Computed values

SnCu₂SrSe₄ (Ama2); r2SCAN+rVV10; energy of formation -0.8 eV/atom